* SnBi12O20 [I23, No. 197], P_{O} (3-fold site), 1-in-20 replacement: MACE-MPA-0+D3(BJ) (machine-learned potential) substitutional energy 4.43 eV
* Ni2HfSi2 [I4/mmm, No. 139], Al_{Ni}, 1-in-10 replacement: DFT (LDA) (remark: doubtful: it includes the strain energy of another functional's geometry) substitutional energy 1.09 eV
* rock-salt ScSe [Fm-3m], N substituting for Se, 1 in 16: DFT (LDA) (remark: doubtful: it includes the strain energy of another functional's geometry) substitutional energy -0.52 eV
* ordered Sn0.25Ge0.75Te [R3m, No. 160], Hg_{Ge}, 1-in-12 replacement: DFT (LDA) (remark: doubtful: it includes the strain energy of another functional's geometry) substitutional energy 0.19 eV
* Cd5Hg3Se4Te4 [Pm], Cl substituting for Te (site 1 of 4), 1 in 8: MS-B86bl (remark: doubtful: it includes the strain energy of another functional's geometry) substitutional energy 0.09 eV
* K2OsO2Cl4 [I4/mmm], Te substituting for Cl, 1 in 16: PET-OMat-S (machine-learned potential) substitutional energy 2.42 eV
* coesite (SiO2), Li_{Si} (site 1 of 2), 1-in-8 replacement: MACE-MPA-0 (machine-learned potential) substitutional energy 9.56 eV
* antiperovskite ZnNi3C, Mg_{Zn}, 1-in-8 replacement: DFT (LDA) (remark: doubtful: it includes the strain energy of another functional's geometry) substitutional energy -0.82 eV